First-principles data

We ran GGA-PBE on a slab cut parallel to the (11-20) plane of CaSi2 (≈10 Å thick, Ca → La substitution at the outermost Ca sites) and found that its mean distance to the nearest neighbour is 2.622 Å, its height between the outermost atoms is 8.176 Å and its distance from a replaced site to the nearest atom of the rest of the film is 3.154 Å.

When a (100) slab of AlFeMo in I4mm (4.2 Å thick) is calculated with RPBE (remark: doubtful: it includes the strain energy of another functional's geometry), the surface energy is 2.51 J/m2.

We ran AM05+U on MoO8V3 in Cm and found that its magnetic moment is 0.42 μB/atom.

We ran r²SCAN+D3(BJ) on a sheet of InGaSe2 in P3m1 (3 layers) and found that its computed band gap is 1.17 eV.

We ran WC on BeGa2Ta6Zn in Amm2 and found that its density of states within about 0.4 eV of the Fermi level is 0.514 states/eV per atom.

When a neutral Ga vacancy (site 1 of 5) in Ga5AlN6 in Cm (24-atom cell, from the pure elements) is calculated with DFT-LDA (remark: doubtful: it includes the strain energy of another functional's geometry), the formation energy is 8.12 eV.

When the (110) surface of rock-salt PbSe in Fm-3m (8.7 Å film) is calculated with GGA-PBEsol, the electron affinity is 3.67 eV. Experiment gives PbSe (Fm-3m) an electron affinity of 4.2 eV.

We ran GGA-PBE on neutral antisite Zr on the Fe sublattice (Zr_Fe) in Fe4NbZr in F-43m (24-atom supercell) and found that its mean outward shift of the defect site's first shell of neighbours is 0.088 Å and its largest shift of a host atom is 0.112 Å.

When alpha-CsHF2 in I4/mcm is calculated with GGA-PBEsol, the static dielectric constant is 6.9.

We ran MACE-MPA-0 (machine-learned potential) on a (110) slab of EuS in Fm-3m (6.1 Å thick) and found that its surface energy is 0.90 J/m2.

When the (100) surface of GeSi4 in C2/m (5.6 Å film, hydrogen-capped) is calculated with GGA-PBE, the electron affinity is 3.30 eV.

When a (110) slab of delta-NTi (6.0 Å thick) is calculated with DFT-LDA (remark: doubtful: it includes the strain energy of another functional's geometry), the surface energy is 3.39 J/m2.

When a neutral Ni vacancy (next to 8 Co, 2 Mn and 2 Ni) in MnCo4Ni3 in P-4m2 (32-atom cell, from the pure elements) is calculated with GGA-PBEsol, the formation energy is 2.06 eV.

When a (11-20) slab of NiSeTe in P3m1 (5.5 Å thick) is calculated with GGA-PBEsol, the density of states within about 0.2 eV of the Fermi level is 0.696 states/eV per atom.

When AgPTe3 in C2/m is calculated with GGA-PBE, the density is 5.839 g/cm³, the mean distance to the nearest neighbour is 2.626 Å, the lattice constant a is 11.99 Å, the lattice constant b is 7.883 Å, the lattice constant c is 7.299 Å and the β of the conventional cell is 120.7 °.

We ran HSE06@PBE on K5NaSb2O8 in P2 and found that its computed band gap is 3.55 eV.

We ran GGA-PBE on a (110) slab of Si4VW in C2/m (8.9 Å thick) and found that its work function is 4.93 eV.

We ran GGA-PBEsol on neutral antisite Te on the Mo sublattice (Te_Mo) in a sheet of MoTe2 (36-atom supercell) and found that its electron affinity is 4.55 eV.

When Ge5Sn in I-4m2 is calculated with GGA-PBEsol (remark: doubtful), the density of states within about 0.2 eV of the Fermi level is 0.045 states/eV per atom.

When a (11-20) slab of C2TaTi in R-3m (6.2 Å thick) is calculated with MACE-MPA-0 (machine-learned potential), the surface energy is 3.08 J/m2.

We ran DFT-LDA on a (110) slab of 3C-CSi (4.6 Å slab, dangling bonds saturated with H) and found that its computed band gap is 2.67 eV. In experiments on bulk CSi (3C, F-43m), the band gap is 2.2 eV (298 K).

We ran PBE0@PBE on a (110) slab of rutile F2Zn (10.2 Å thick) and found that its electron affinity is 4.10 eV.

When a sheet of Pt4SSe7 in Pm (1 layer) is calculated with vdW-DF-cx (remark: doubtful), the electron affinity is 4.40 eV.

We ran r²SCAN on a neutral As vacancy (V_As) in zinc-blende AlAs (32-atom supercell) and found that its largest spin moment on one atom is 0.050 μB.

When Na2O3Ti in C2/c is calculated with MACE-MPA-0 (machine-learned potential), the formation energy is -2.54 eV/atom. When Na2O3Ti (phase not stated) is measured, the formation enthalpy is -1591.2 kJ/mol, or -2.7486 eV/atom (298 K).

When a (100) slab of ordered MgSe0.4Te0.6 in C2/m (4.6 Å thick) is calculated with PBE0@PBE, the computed smallest direct gap is 3.167 eV.

When the (110) surface of HfZrO4 in I41/a (3.6 Å film) is calculated with PET-MAD-S 1.6 (machine-learned potential), the surface energy is 1.10 J/m2.

When ordered Al0.75Ga0.25P0.5As0.5 in Pm is calculated with GGA-PBEsol, the shear modulus (Hill average) is 43.66 GPa, the Young's modulus (Hill average) is 110.6 GPa, the energy of mixing from Al2PAs and Ga2PAs in the Pmn21 structure is -0.626 meV/atom, the Poisson's ratio (Hill average) is 0.266, the Vickers hardness (empirical estimate) is 6.592 GPa and the longitudinal speed of sound in a polycrystal is 6.265 km/s.

When a slab cut parallel to the (001) plane of Cu2Sb (≈12 Å thick, Sb → Pb substitution at the outermost Sb sites) is calculated with optB88-vdW, the density of states within about 0.2 eV of the Fermi level is 0.431 states/eV per atom.

When AsBr4ClMg4 in P-6 is calculated with r²SCAN, the volume is 27.6 Å³/atom.

When neutral antisite Rh on the Ga sublattice (Rh_Ga) in AsGa2Rh5 in Pbam (32-atom supercell) is calculated with GGA-PBEsol, the density of states within about 0.4 eV of the Fermi level is 0.730 states/eV per atom.

When a (110) slab of Heusler AlMn2V in Fm-3m (6.1 Å thick) is calculated with GGA-PBEsol (remark: doubtful), the surface energy is 2.79 J/m2.